First-principles data

Formula & System & Functional & Remark & Result \\
\hline
amorphous In-Ga-Zn oxide (In:Ga:Zn = 1:4:1) & O atom (bonded to 2 In, 1 Ga and 1 Zn; 3.00 Å from the defect) at an O vacancy holding one H (charge +1; as H on metal; the missing O was bonded to 1 In, 2 Ga and 1 Zn; nearest metals Ga at 1.8 Å, In at 2.3 Å, Ga at 2.8 Å, Zn at 2.9 Å and Zn at 3.2 Å) & r2SCAN meta-GGA & not checked against measurements; a learned potential made the glass; without the cell's charged background, about 0.2 eV higher per unit of positive charge; with the core hole its sign may differ & initial-state O 1s core-level shift (CLS) from the mean O binding energy in the defect-free film -0.09 eV; initial-state O 1s core-level binding energy shift relative to the same atom in the defect-free structure 0.20 eV \\
a-HfO₂ with OH coverage of 6.7 nm⁻² & C atom (in C7H12HfNO; bonded to 3 H and N; one of 2 alike) of the adsorbed product of the step O-Hf(C5H5)(NMe2)2* + H2O → O-Hf(C5H5)(NMe2)(OH)* + HNMe2 (earlier: HfCp(NMe2)3 binds at O-H and loses NMe2 as HNMe2), adsorption density 0.84 nm⁻² & r²SCAN ΔSCF on r²SCAN+rVV10 geometries & not checked against measurements; one small patch, and a learned potential made the glass; the product may have lower forms & ΔE_B(C 1s) relative to C bound to one N and 3 H in gaseous (C5H5)Hf[N(CH3)2]3 -0.69 eV; initial-state component of the C 1s chemical shift with respect to C with one N and 3 H neighbours in cyclopentadienyl tris(dimethylamino)hafnium vapour -0.07 eV; final-state contribution to the C 1s core-level shift relative to C bonded to 3 H and N in gas-phase HfCp(NMe2)3 -0.62 eV \\
amorphous In-Ga-Zn oxide (In:Ga:Zn = 3:1:1) & In atom (bonded to 6 O; 3.76 Å from the defect) at interstitial H (charge -1; as a hydroxyl; nearest metals Ga at 2.5 Å, In at 2.7 Å, Ga at 2.7 Å, In at 2.9 Å and Ga at 3.1 Å) & LAK on r²SCAN geometries & such values missed their lab check, which had only other elements; a learned potential made the glass; it may ionize in a larger cell; metals trap two of the electrons, and in HSE06 such forms are almost never as stable as charge +1; includes a lasting rearrangement of the glass & ¹¹⁵In nuclear quadrupole coupling constant (C_Q) 98 MHz \\
[Zn(C₁₀H₈N₂)(H₂O)₄]²⁺ in aqueous solution & octahedral, singlet, ligand bound by 2 ring N; ligand, in any protonation state: 2,2′-bipyridine & B3LYP-D4/C-PCM with no outer waters & - & internuclear distance between the most positively charged H and the O bonded to it 0.972 Å; zero-point energy 676.3 kJ mol⁻¹; coordination number of Zn 6 \\
amorphous In-Ga-Zn oxide (In:Ga:Zn = 3:2:1) & O atom (neighbours Ga at 1.91 Å (which has 4 O), Zn at 2.02 Å (4 O), In at 2.16 Å (6 O), In at 2.37 Å (6 O)), defect-free, quenched sample 7, 1 eV broadening, energy scale calibrated to ZnO's measured peak & r²SCAN with a full core hole & such values missed their lab check; a learned potential made the glass & O K-edge onset energy (σ = 0.25 Mb) 532.05 eV; center of gravity of the O K-edge absorption from 528 to 548 eV 538.45 eV; 1st peak energy in O K-XANES (of 2 peaks) 533.8 eV; O K-edge XAS peak position (peak 2 of 2) 536.7 eV \\
(100) silicon with a 2×1 dimer reconstruction and every dimer atom singly H-terminated & etch step F2(g) → F (on a further Si and a further Si) + F (on the site's own Si), with the surface's Si-Si parted (the first reaction of F2 near the Si-Si dimer bond of (*Si)2(*SiH)SiH; biaxially strained by +2%), supercell cross-section 1.23 nm² & HSE06-D3(BJ)//r²SCAN+rVV10 & its k-points omit Γ, so the gap may be too wide & computed initial thin-slab band gap including surface states 2.08 eV; E_HOMO (slab, before reaction, vs. vacuum) -5.67 eV; slab LUMO energy vs. vacuum before the reaction step -3.59 eV; computed HOMO–LUMO gap of the thin slab with the reaction products adsorbed, including surface states 1.63 eV \\
amorphous Ga-Zn oxide (Ga:Zn = 1:1) & O atom (bonded to 3 Ga; 2.98 Å from the defect) at an O vacancy (charge 0; the missing O was bonded to 2 Ga and 1 Zn; nearest metals Ga at 1.4 Å, Zn at 1.8 Å, Ga at 2.0 Å, Zn at 3.1 Å and Zn at 3.2 Å) & r2SCAN meta-GGA & such values missed their lab check; a learned potential made the glass & ¹⁷O quadrupole coupling C_Q (eQV_zz/h) 5.97 MHz; EFG tensor asymmetry 0.18 \\
cubic AsB & point defect Wᵢ, electrically neutral & HSE06 (partly with r²SCAN force constants) + T-matrix and Boltzmann transport & the same calculation in r2SCAN missed its lab check; rough, as it's largely extrapolated to long waves; from a small supercell, whose images affect the defect strongly & lattice thermal conductivity (LTC) with 1 × 10^21 defects/cm^3 at room temperature 23.0 W/(m K) \\